Task: estimate the LAK on r²SCAN geometries result for a Zn atom (bonded to 4 O; 3.18 Å from the defect) at an O vacancy (charge +2; the missing O was bonded to 2 In and 2 Zn; nearest metals Zn at 1.7 Å, In at 2.6 Å, Ga at 3.0 Å, Zn at 3.1 Å and Zn at 3.2 Å) in amorphous In-Ga-Zn oxide (In:Ga:Zn = 1:1:2) (remark: such values missed their lab check; a learned potential made the glass; includes a lasting rearrangement of the glass).
Answer: quadrupole coupling C_Q of ⁶⁷Zn -28.8 MHz

Q: What does HSE06 (relaxed in HSE06) give for a +2 charged peroxide defect (self-trapped holes) in amorphous InGaZnO₄ with a low density of 5.53 g cm⁻³ (on atoms within a few Å of an O site at the top of the valence band, originally bonded to Ga at 1.82 Å, Zn at 2.03 Å, In at 2.05 Å, Fermi level at the conduction band minimum, against the perfect film) (remark: a learned potential made the glass; not checked against measurements, and a related check on crystals missed; one site in one model)?
A: The formation energy (charge +2) is 3.11 eV.

Q: What does r²SCAN+rVV10//rev-vdW-DF2 give for NH3 adsorbed on Ru(0001) precovered with 1.9 chd per nm² (1.59 nm² cell, chd: 1,3-cyclohexadiene) (remark: the same calculation in rev-vdW-DF2 missed its lab check on clean surfaces)?
A: The adsorption energy (negative if bound) is -0.98 eV.

Task: estimate the RPBE-D3//r²SCAN+rVV10 result for SiF₂ adsorbed on the clean, buckled-dimer Ge(100)-p(2×2) surface (undissociated, 0.78 molecules/nm²) (remark: the same calculation in r2SCAN+rVV10 missed its lab check).
Answer: adsorption energy (negative if bound) -1.48 eV

Q: What does HSE06 give for V_O defect in a stack of a-Al₂O₃ sandwiched between Mo(110) electrodes (amorphous Al₂O₃ region, 3.3 Å away from the last atomic plane of the electrode at interface 2, bonded to 3×Al, 8.9×10¹³ cm⁻²) (remark: one site in one model)?
A: The number of Bader electrons that the electrode gains from the defect is 0.90.

Q: What does ωB97X-D3(BJ) give for gaseous MoCl3(OiPr)⁺ (doublet, cation of: trichloro(isopropoxo)molybdenum)?
A: The zero-point energy is 2.804 eV.

Task: estimate the r²SCAN result for an O atom (neighbours Ga at 1.87 Å (which has 4 O), In at 2.17 Å (5 O), In at 2.21 Å (6 O); 2.96 Å from the defect) at an O vacancy (charge 0; the missing O was bonded to 1 In, 1 Ga and 2 Zn; nearest metals Ga at 1.7 Å, Zn at 1.8 Å, Zn at 1.9 Å, In at 2.6 Å and Ga at 3.3 Å) in amorphous In-Ga-Zn oxide (In:Ga:Zn = 3:1:2) (remark: not checked against measurements; a learned potential made the glass; with the core hole its sign may differ).
Answer: initial-state O 1s binding-energy shift (relative to its element's mean in the defect-free film) 0.25 eV and initial-state O 1s binding-energy shift (relative to the same atom without the defect) 0.40 eV

Q: What does r²SCAN+rVV10 give for a single Pd atom on unsupported pristine trigonal-prismatic (1H) monolayer WSe₂ at 6% equibiaxial tensile strain (at the saddle point for penetration through the sheet)?
A: The deformation energy of the sheet is 4.07 eV.

Task: estimate the ωB97X-D3(BJ) result for gaseous CH2=C=O (name: ketene).
Answer: Hirshfeld charge on the CH2 group -0.04 e, Hirshfeld charge on the C atom that bears no H 0.19 e and Hirshfeld charge on the O atom -0.16 e

Task: estimate the DD-PBE0 on HSE06 geometries result for the (Si(Hf)–v(O)) defect complex in monoclinic hafnium oxide in No. 14 (charge +1, spin 1/2, on the O site with 3 Hf at a mean 2.08 Å, about C1 symmetry, nucleus: Si with 4 O at 1.67 to 1.72 Å, part of the defect, 3.33 Å from the atom with the most spin) (remark: this charge is never the stable one).
Answer: net spin on the atom (in its Voronoi cell) 0.013 electrons

Task: estimate the a collision-limit estimate on r²SCAN-D4//PBE0-D3(BJ) result for the gas-phase reaction Ti(SiH3)(OMe)3 → Ti(SiH3)(OMe)2 + OMe (remark: not checked against measurements).
Answer: log10 of an upper bound on the high-pressure rate constant in s⁻¹ (200 °C) -27.5, log10 of an upper bound on the high-pressure rate constant in s⁻¹ (300 °C) -19.2 and log10 of an upper bound on the high-pressure rate constant in s⁻¹ (400 °C) -13.3

Task: estimate the ωB97M(2) with measured sublimation enthalpies result for the reaction IrH(CO)4(g) + 4 O3(g) → Ir(s) + 4 CO2(g) + 1/2 H2(g) + 4 O2(g) (remark: the same calculation in ωB97M-V missed its lab check).
Answer: reaction enthalpy at 298 K -16.75 eV

Task: estimate the rev-vdW-DF2//r²SCAN+rVV10 result for the reaction Si2H6(g) + H* → Si2H5* + H2(g) (exchange with a surface group; the molecule's Si atom gives one of its own H atoms to the leaving group, and takes the surface's) at a surface Si atom that is rebonded to a step on hydrogen-passivated silicon (001) 2×1 surface having SB steps with rebonded edge atoms (A = 4.73 nm² per surface cell) (remark: not checked against measurements).
Answer: activation barrier (from the adsorbed state) 2.06 eV, transition-state energy (relative to the separated reactants) 1.66 eV, reverse barrier (from the adsorbed products) 2.08 eV and overall barrier (largest rise from any state to a later one, desorption included) 2.06 eV

Task: estimate the RPBE on r²SCAN geometries result for dissolved Ag in TiSi2 in Fddd (rich limits set by the pure elements or spontaneous vacancies, ignoring other compounds) (remark: the same calculation in r2SCAN missed its lab check).
Answer: equilibrium activation energy of diffusion by Si vacancies, from its most stable site (Ti-rich) 2.00 eV and equilibrium activation energy of diffusion by Si vacancies, from its most stable site (Si-rich) 3.16 eV

Q: What does rev-vdW-DF2 give for the dissociation of adsorbed SiH₃SiHSiH₃ into adsorbed SiH₃SiH and SiH₃ on the Si-terminated NbSi₂(101̄2) surface (remark: not checked against measurements)?
A: The reaction energy (each species adsorbed separately) is -0.60 eV.

Q: What does r²SCAN + one-dimensional multiphonon theory with HSE06 coupling give for a Fe(Si) center in α-quartz silica (M_tot = 4 μ_B at q = 0, M_tot = 5 μ_B at q = -1, metastable state at q = -1) (remark: from an extrapolated curve; other routes probably dominate; depends on where the coupling is taken; such values missed their lab check badly, and real capture can be far faster)?
A: The direct multiphonon capture cross-section at 300 K (hole capture at charge -1) is 1.7e-20 cm².

Task: estimate the LAK on r²SCAN geometries result for an In atom (bonded to 5 O; 3.68 Å from the defect) at an O vacancy (charge 0; the missing O was bonded to 3 In and 1 Zn; nearest metals Zn at 1.9 Å, In at 2.0 Å, In at 2.1 Å, In at 2.3 Å and In at 3.7 Å) in amorphous indium gallium zinc oxide with an atomic ratio of In:Ga:Zn = 4:1:1 (remark: such values missed their lab check, which had only other elements; a learned potential made the glass; it may ionize in a larger cell).
Answer: quadrupole coupling C_Q of ¹¹⁵In -206 MHz

Task: estimate the r²SCAN ΔSCF on r²SCAN+rVV10 geometries result for a C atom (bonded to 3 H and B; C-B 1.61 Å) of intact adsorbed BMe3 on amorphous Al2O3 with 7.2 OH per nm² (coverage 0.90 per nm²) (remark: its lab check passed, but had no case like this; one small patch, and a learned potential made the glass; the surface is metastable, as it has a lower form).
Answer: core-level C 1s binding energy (from the vacuum level of the adsorbate-free surface, calibrated to one measured line) 288.11 eV

Task: estimate the r²SCAN result for an extra Na atom in amorphous SiO2 with one OH group to six Si (charge +1, mean over cells) (remark: the glass is a bond-switching model).
Answer: Bader charge of Na (at the start of migration) 0.91 e, net spin moment (at the start of migration) 0 μB, distance from Na to its nearest atom (at the start of migration) 2.35 Å and strain energy of the glass (at the start of migration) 0.43 eV

Task: estimate the PBEsol result for Zr2Si in I4/mcm (remark: not checked against measurements).
Answer: Fermi surface area summed over both spins 16.9 Å⁻², mean Fermi velocity 4.71 ×10⁵ m/s and density of states at the Fermi level 0.481 states/(eV atom)

Q: What does scalar-relativistic CCSD(T) give for an isolated neutral Se–Kr atom pair (state: lowest found, energy reference: free atoms) (remark: not checked against measurements)?
A: The interaction energy (2 Å apart) is 3.005 eV, the interaction energy (2.2 Å apart) is 1.666 eV, the interaction energy (2.4 Å apart) is 1.199 eV, the interaction energy (2.6 Å apart) is 0.832 eV, the interaction energy (2.8 Å apart) is 0.418 eV and the interaction energy (3 Å apart) is 0.198 eV.

Task: estimate the ωB97M-V//ωB97X-D3(BJ) result for gaseous MoMe5 (name: pentamethylmolybdenum).
Answer: Mo 4d share of the orbital emptied by vertical ionization 88 %, H 1s share of the orbital emptied by vertical ionization 8 % and root-mean-square radius of the orbital emptied by vertical ionization 1.4 Å

Q: What does ωB97M-V//ωB97X-D3(BJ) give for gaseous Mo(CNMe) (name: (methyl isocyanide)molybdenum) (remark: a ground state's spin is unsure)?
A: The change in the cation's energy on relaxing from the neutral's geometry is -1.22 eV.

Q: What does CCSD(T)//ωB97X-D3(BJ) give for HfI₄ + HCl → HfClI₃ + HI (gas-phase protonolysis) (remark: the same calculation in ωB97M-V missed its lab check on transition metals' reaction enthalpies)?
A: The reaction enthalpy at 298 K is -9.9 kJ/mol.